{"compound": "low quartz (silica)", "system": "interstitial Ag, charge +1, atom: Si with 4 O at 1.59 to 1.65 Å, 2.9 Å from the defect", "method": "r2SCAN ΔSCF", "remark": "such values missed their lab check; the frozen core may make Si's shifts 10 to 20% too large", "Si 2p BE shift vs. pristine crystal [eV]": 1.19, "Si 2p initial-state CLS vs. defect-free bulk [eV]": 1.27, "screening contribution to the Si 2p binding-energy shift with respect to the pristine crystal [eV]": -0.08}
{"compound": "SiO2 on (001) silicon (model 3)", "system": "Si atom (bonded to 1 O at 1.64 Å and 3 Si at 2.33 to 2.35 Å; 2.9 Å from the defect's centre; 2.4 Å into the Si from the interface) at a regular Si-Si bond with added F (charge 0; spin moment 1 μB; 0.5 Å into the Si from the interface) in a stack", "method": "PBEsol ΔSCF on HSE06 geometries", "remark": "atoms' shifts narrowly missed their lab check; one small model of the interface; the mean of any spin-split line; the passivant doesn't stay bonded at the defect; the named bond stays whole, and another breaks; the frozen core made Si's shifts 12% too large in test molecules", "Si 2p binding energy shift with respect to the same atom without the defect [eV]": 0.04}
{"compound": "silicon-I", "system": "interstitial C neighboring interstitial F, charge -1, atom: Si with 1 F at 1.67 Å, 1 C at 1.76 Å and 2 Si at 2.31 to 2.32 Å, 1.7 Å from the defect", "method": "HSE06 ΔSCF on r2SCAN geometries", "remark": "such values missed their lab check; one k-point can split like atoms by about 0.3 eV; the frozen core may make Si's shifts 10 to 20% too large", "Si 2p BE shift vs. pristine crystal [eV]": 0.22}
{"compound": "SiO2 on the polar faces of 4H-SiC (model 3)", "system": "Si atom (bonded to 1 F at 1.60 Å and 3 C at 1.87 to 1.89 Å; bonded to the added F; 0.7 Å into the 4H-SiC from the interface at the Si face (0001) of 4H-SiC) at a Si dangling bond (backed by three C) with added F (charge 0; 0.1 Å into the amorphous SiO2 from the interface at the Si face (0001) of 4H-SiC) in a stack", "method": "HSE06 ΔSCF", "remark": "atoms' shifts narrowly missed their lab check; one small model of the interface; the frozen core made Si's shifts 12% too large in test molecules", "Si 2p binding energy shift with respect to the same atom without the defect [eV]": 0.88}
{"compound": "HfO2/SiO2 on Si(110)", "system": "Si atom (bonded to 3 Si at 2.37 to 2.39 Å; 3.8 Å from the defect's centre; 0.3 Å into the Si from the Si/SiO2 interface at the channel's lower face) at interstitial H (charge -1; 2.3 Å into the amorphous SiO2 from the SiO2/HfO2 interface nearest the channel's lower face) in a stack", "method": "HSE06 ΔSCF", "remark": "atoms' shifts narrowly missed their lab check; one small model of the interface; a bond of the stack has broken; the frozen core made Si's shifts 12% too large in test molecules", "Si 2p binding energy shift with respect to the same atom without the defect [eV]": -1.50}
{"compound": "SiO2 on Si0.75Ge0.25(001) biaxially strained to the Si lattice constant", "system": "Si atom (bonded to 4 O at 1.59 to 1.61 Å; 6.1 Å into the amorphous SiO2 from the interface) in a stack", "method": "r2SCAN ΔSCF on HSE06 geometries", "remark": "atoms' shifts narrowly missed their lab check; one small model of the interface; the alloy is an ordered stand-in; the frozen core made Si's shifts 12% too large in test molecules; includes this model's interface dipole", "Si 2p binding energy shift relative to the average inside the Si0.75Ge0.25 layer [eV]": 4.17}